Formula	Symmetry	Theory	Compression modulus [GPa]
orthorhombic BaSrAg<sub>2</sub>Ge<sub>6</sub>	Amm2	DFT-PBEsol	66
monoclinic TiSnSe<sub>2</sub>Te<sub>2</sub>	C2/m	DFT-PBEsol	34
Zr3CuZn2	P4/mmm	hybrid DFT (HSE06)	112
GaAl2As2Bi	Cm	DFT-PBEsol	59